Computed values

Calculations on tetragonal AgAlSiTe₄ (#82) with B1WC yield a cell volume per atom of 29 Å³ per atom.

With SevenNet-l3i5 (machine-learned potential), we obtain for tetragonal ScMnGe (#129) a cell volume per atom of 17 Å³ per atom.

With SCAN, we obtain for monoclinic K₂TiBr₄I₂ (#12) a cell volume per atom of 34 Å³ per atom.

With rev-vdW-DF2, we obtain for ZrSn2S4Se2 (C2/m) (+1.5% biaxial strain in the (001) plane) a cell volume per atom of 24 Å³ per atom.

With GFN1-xTB (tight binding), we obtain for orthorhombic Nb₁₁V (#65) a cell volume per atom of 18 Å³ per atom.

With r²SCAN+rVV10, we obtain for TiMoSe2Te2 (P3m1) (+2.4% biaxial strain in the (0001) plane) a cell volume per atom of 25 Å³ per atom.

Calculations on tetragonal Ta₅Mn₄Ni (#123) (8 GPa) with r²SCAN yield a cell volume per atom of 14 Å³ per atom.

With r²SCAN, we obtain for CaY3Al8 (R3m) a cell volume per atom of 20 Å³ per atom.

Calculations on Hf2ZrSn2Se10 (P-3m1) (+1% biaxial strain in the (0001) plane) with r²SCAN+D3(BJ) yield a cell volume per atom of 26 Å³ per atom.

With PBEsol, we obtain for BaLa2Ir (R-3m) (+0.5% biaxial strain in the (0001) plane) a cell volume per atom of 39 Å³ per atom.

With OFR2, we obtain for FeB-type zirconium monogermanide a cell volume per atom of 18 Å³ per atom.

With PET-OMat-S (machine-learned potential), we obtain for L12 NbRu3 (Pm-3m) a cell volume per atom of 15 Å³ per atom.